Calculated properties

- vacancy-compensated Ca-doped Pca2₁ ZrO2, Ca on 3.12% of cation sites and vacancies on 1.56% of O sites, (001) film, -3% biaxial strain, Zr31CaO63 SQS cell, single domain, axis 1 = long axis, axis 3 ∥ P (fluorite reference): LDA (remark: not checked against measurements; functionals disagree widely) piezoelectric modulus d33,f of a laterally clamped film along the surface normal -1.84 pm/V
- SiCl2CH2CHCH2* → CH2CHCH2* + SiCl2* on Si-terminated CoSi2(111): harmonic transition-state theory on r2SCAN+rVV10//rev-vdW-DF2 (remark: the same calculation in rev-vdW-DF2 missed its lab check on barriers) log10 kf(200 °C) in s⁻¹ 5.3, log10 kf(300 °C) in s⁻¹ 6.9, log10 kf(400 °C) in s⁻¹ 7.9, log10 of the reverse reaction rate per site in s⁻¹ at unit coverages and 300 °C 7.6